Calculated properties

Task: estimate the SevenNet-l3i5 (machine-learned potential) result for Zn4NiPtLa2 [Amm2].
Answer: bulk modulus 74 GPa